formula & space group & case & functional & remark & result \\
\hline
a-InGaZnO (In:Ga:Zn = 2:1:3) & - & Ga atom (neighbours O at 1.83, 1.84, 1.86 and 1.87 Å; nearest metal Zn at 2.84 Å), defect-free quenched configuration #2 & LAK ΔSCF on r²SCAN geometries & not checked against measurements; a learned potential made the glass & Ga 2p chemical shift in binding energy, referenced to the average of all Ga sites in the defect-free film 0.17 eV \\
amorphous InGaZnO$_{4}$ & - & Ga atom (neighbours O at 1.85, 1.85 and 1.90 Å; H at 1.60 Å; nearest metal Zn at 3.05 Å; 1.6 Å from the defect) at an O vacancy holding one H (charge +1; as H on metal; the missing O was bonded to 1 Ga and 2 Zn; nearest metals Ga at 1.7 Å, Zn at 2.2 Å, Zn at 2.3 Å, Ga at 3.2 Å and Ga at 3.4 Å) & LAK ΔSCF on r²SCAN geometries & not checked against measurements; a learned potential made the glass; without the cell's charged background, about 0.2 eV higher per unit of positive charge & Ga 2p chemical shift in binding energy, referenced to the average of all Ga sites in the defect-free film 0.03 eV \\
β-Ga2O3 & C2/m & W on Ga's site, charge +3, on the Ga site with 6 O at 1.94 to 2.07 Å, atom: Ga with 6 O at 1.89 to 2.24 Å, 3.2 Å from the defect & r²SCAN ΔSCF & such values missed their lab check, which had only other elements & Ga 2p binding energy shift with respect to the corresponding site in the pristine bulk 1.40 eV; Ga 2p core-level binding energy shift relative to the average over Ga sites in the perfect crystal 1.36 eV; Ga 2p BE shift due to initial-state effects, relative to the same lattice site in the pristine bulk 1.47 eV; final-state contribution to the Ga 2p core-level shift relative to the same site in the perfect crystal -0.07 eV \\
Ga-Zn-O in the amorphous phase (Ga:Zn at. ratio 1:5) & - & Ga atom (with a share of the trapped electrons; neighbours O at 1.89, 1.90 and 1.96 Å; nearest metal Zn at 2.52 Å; 1.57 Å from the defect) at an O vacancy (charge 0; the missing O was bonded to 1 Ga and 2 Zn; nearest metals Ga at 1.6 Å, Zn at 1.7 Å, Zn at 2.4 Å, Zn at 2.8 Å and Zn at 2.8 Å) & r²SCAN ΔSCF & not checked against measurements; a learned potential made the glass & Ga 2p chemical shift in binding energy, referenced to the average of all Ga sites in the defect-free film -0.80 eV \\
a-InGaZnO (In:Ga:Zn = 2:1:1) & - & Ga atom (with a share of the trapped electrons; neighbours O at 1.87, 1.90 and 1.98 Å; nearest metal In at 2.75 Å; 1.54 Å from the defect) at an O vacancy (charge 0; the missing O was bonded to 1 In, 1 Ga and 1 Zn; nearest metals Ga at 1.5 Å, In at 1.7 Å, Zn at 2.0 Å, Ga at 3.1 Å and Zn at 3.5 Å) & HSE06 ΔSCF on r²SCAN geometries & not checked against measurements; a learned potential made the glass & Ga 2p chemical shift in binding energy, referenced to the average of all Ga sites in the defect-free film 0.09 eV \\
Ga-Zn-O in the amorphous phase (Ga:Zn at. ratio 5:1) & - & Ga atom (with a share of the trapped electrons; neighbours O at 1.90, 1.92 and 1.93 Å; nearest metal Ga at 2.45 Å; 1.87 Å from the defect) at an O vacancy (charge 0; the missing O was bonded to 3 Ga; nearest metals Ga at 1.5 Å, Ga at 1.9 Å, Ga at 2.5 Å, Ga at 3.1 Å and Ga at 3.5 Å) & LAK ΔSCF on r²SCAN geometries & not checked against measurements; a learned potential made the glass & Ga 2p chemical shift in binding energy, referenced to the average of all Ga sites in the defect-free film -0.53 eV \\
amorphous In-Ga-Zn oxide (In:Ga:Zn = 2:2:1) & - & Ga atom (with a share of the trapped electrons; neighbours O at 1.95, 2.03 and 2.03 Å; nearest metal Zn at 2.50 Å; 2.89 Å from the defect) at interstitial H (charge -1; as a hydroxyl; nearest metals Zn at 2.5 Å, In at 2.7 Å, In at 2.8 Å, Ga at 2.9 Å and Zn at 2.9 Å) & r²SCAN ΔSCF & not checked against measurements; a learned potential made the glass; it may ionize in a larger cell; metals trap two of the electrons, and in HSE06 such forms are almost never as stable as charge +1; includes a lasting rearrangement of the glass; without the cell's charged background, about 0.2 eV higher per unit of positive charge & Ga 2p chemical shift in binding energy, referenced to the average of all Ga sites in the defect-free film -0.50 eV \\
In-Ga-O in the amorphous phase (In:Ga at. ratio 1:5) & - & Ga atom (neighbours O at 1.84, 1.89, 1.96, 2.00 and 2.03 Å; nearest metal Ga at 3.07 Å; 2.43 Å from the defect) at interstitial H (charge +1; as a hydroxyl; nearest metals Ga at 2.3 Å, Ga at 2.4 Å, Ga at 2.5 Å, Ga at 2.8 Å and Ga at 3.4 Å) & r²SCAN ΔSCF & not checked against measurements; a learned potential made the glass; includes a lasting rearrangement of the glass; without the cell's charged background, about 0.2 eV higher per unit of positive charge & Ga 2p chemical shift in binding energy, referenced to the average of all Ga sites in the defect-free film 0.21 eV \\
amorphous In-Ga-Zn oxide (In:Ga:Zn = 1:3:2) & - & Ga atom (neighbours O at 1.88, 1.88, 1.95 and 2.02 Å; H at 1.71 Å; nearest metal In at 3.01 Å; 1.71 Å from the defect) at an O vacancy holding one H (charge +1; as H on metal; the missing O was bonded to 1 In and 2 Ga; nearest metals Ga at 1.8 Å, In at 2.1 Å, Ga at 2.8 Å, Ga at 3.2 Å and Ga at 3.2 Å) & HSE06 ΔSCF on r²SCAN geometries & not checked against measurements; a learned potential made the glass; without the cell's charged background, about 0.2 eV higher per unit of positive charge & Ga 2p chemical shift in binding energy, referenced to the average of all Ga sites in the defect-free film 0.05 eV \\
a-InGaZnO (In:Ga:Zn = 1:4:1) & - & Ga atom (neighbours O at 1.84, 1.93, 1.96 and 2.08 Å; H at 1.60 Å; nearest metal Ga at 2.86 Å; 1.6 Å from the defect) at interstitial H (charge -1; as H on metal; nearest metals Ga at 1.6 Å, Ga at 1.7 Å, Ga at 2.9 Å, Ga at 3.1 Å and Ga at 3.2 Å) & LAK ΔSCF on r²SCAN geometries & not checked against measurements; a learned potential made the glass; usually not the lowest form at this charge; without the cell's charged background, about 0.2 eV higher per unit of positive charge & Ga 2p chemical shift in binding energy, referenced to the average of all Ga sites in the defect-free film -0.17 eV \\
wurtzite GaN & P6$_{3}$mc, no. 186 & interstitial O (O$_{i}$), charge -2, atom: Ga with 1 O at 1.89 Å and 4 N at 2.02 to 2.05 Å, 1.9 Å from the defect & r²SCAN ΔSCF & such values missed their lab check, which had only other elements & Ga 2p core-level shift relative to the perfect crystal -1.34 eV; initial-state Ga 2p binding-energy shift with respect to the pristine crystal -1.40 eV; final-state term of the Ga 2p CLS (referenced to the defect-free bulk) 0.06 eV \\
a-InGaZnO (In:Ga:Zn = 1:1:4) & - & Ga atom (neighbours O at 1.83, 1.83 and 1.85 Å; H at 1.69 Å; nearest metal Zn at 2.91 Å; 1.69 Å from the defect) at an O vacancy holding two H (charge +2; as one H on metal and a hydroxyl; the missing O was bonded to 1 Ga and 2 Zn; nearest metals Ga at 1.8 Å, Zn at 1.9 Å, Zn at 2.9 Å, Ga at 3.3 Å and Zn at 3.4 Å) & r²SCAN ΔSCF & not checked against measurements; a learned potential made the glass; without the cell's charged background, about 0.2 eV higher per unit of positive charge & Ga 2p chemical shift in binding energy, referenced to the average of all Ga sites in the defect-free film 0.52 eV \\